Computed values

interstitial N2 in amorphous In-Zn-O (In:Zn = 1:1), site beside a cavity, molecular N2 when q = 0, metal-bonded through only one N, N–Zn bond length 2.22 Å, n-type limit with EF at the CBM, vs. N2 gas
functional: DD-PBE0
remark: a learned potential made the glass; not checked against measurements; without dispersion; one site in one model
formation energy in charge state 0: 1.74 eV

the gas-phase dissociative electron attachment e⁻ + RuF2(NH2) → RuF2 + NH2⁻
functional: PBE0-D3(BJ)//ωB97X-D3(BJ)
remark: not checked against measurements; a ground state's spin is unsure
thermodynamic threshold energy at 0 K: 1.53 eV

saturated AlN(10-10) with one Al–NH2 bond per topmost Al and one N–H bond per topmost N, band of the Al-N stretch of NH2 bonded to Al and Mo (mixed with the rock of NH2 bonded to Al and Mo; wag of NH2 bonded to Al; one mode per cell) at the reacting site after the step N-H* + MoO2Cl2 → N-MoO2Cl* + HCl, slab model with a cell area of 0.9 nm²
functional: GGA-PBEsol
remark: the product may have lower forms
harmonic frequency: 647 cm^-1

a free-standing (001) film of 6 cation layers cut from monoclinic (P21/c) HfO2, with 1 × (3 O replaced by 2 N) on each face per 26 Å² cell
functional: r2SCAN+rVV10
remark: not checked against measurements
cation interlayer relaxation Δd_1,2 vs. bulk (counted from the surface inward, top and bottom averaged): -7.1 %
cation interlayer relaxation Δd_2,3 vs. bulk (counted from the surface inward, top and bottom averaged): 0.3 %
cation interlayer relaxation Δd_3,4 vs. bulk (counted from the surface inward, top and bottom averaged): 1.1 %

4H-SiC, Ga dopant on a Si site, 4H, hex. Si site, net charge -1, 1E+20 defects/cc, excl. free-carrier scattering
functional: HSE06 (partly with r2SCAN force constants) + T-matrix and Boltzmann transport
remark: the same calculation in r2SCAN missed its lab check on dopants that give free carriers; the defect's scattering is probably a little low; from a small supercell, whose images affect the defect strongly
defect contribution to the mean phonon scattering rate at 2 THz: 0.21 ns⁻¹
defect contribution to the mean phonon scattering rate at 3 THz: 1.6 ns⁻¹
defect contribution to the mean phonon scattering rate at 4 THz: 9.5 ns⁻¹
defect contribution to the mean phonon scattering rate at 6 THz: 310 ns⁻¹
defect contribution to the mean phonon scattering rate at 8 THz: 85 ns⁻¹
defect contribution to the mean phonon scattering rate at 12 THz: 70 ns⁻¹

IrAl (space group Pm-3m), free-standing 1.21 nm diameter [110] nanowire, 36 atoms per repeat, as Al18Ir18
functional: r2SCAN meta-GGA
remark: magnetic here, unlike the bulk, perhaps spuriously
mean relative bond-length change Δd/d0 on relaxing the ideal bulk-truncated structure: -1.2 %
maximum internuclear distance across the wire: 10.9 angstrom

two-atom system of uncharged Fe and Ni in free space, lowest potential curve found, separated-atom asymptote set to zero
functional: scalar-relativistic MP2
remark: not checked against measurements
interatomic potential at 0.7 Å: 326.1 eV
interatomic potential at 0.8 Å: 188.2 eV
interatomic potential at 0.9 Å: 109.6 eV
interatomic potential at 1 Å: 63.17 eV
interatomic potential at 1.4 Å: 6.791 eV
interatomic potential at 2 Å: -0.738 eV

gas-phase reaction Hf(N(CH3)2)3Cp + Si(NH2)4 → Hf(NHSi(NH2)3)(N(CH3)2)3 + CpH, second reactant: a molecular model of an amino group; surface modeled: silicon nitride
functional: transition-state theory with Eckart tunneling on ωB97M-V//ωB97X-D3(BJ)
remark: not checked against measurements; another of the model's groups binds in the highest saddle, which may lie too low
decadic logarithm of the fraction of reactive collisions in the infinite-pressure limit at 100 °C: -16.5
decadic logarithm of the fraction of reactive collisions in the infinite-pressure limit at 200 °C: -14.6
decadic logarithm of the fraction of reactive collisions in the infinite-pressure limit at 300 °C: -13.3
decadic logarithm of the fraction of reactive collisions in the infinite-pressure limit at 400 °C: -12.4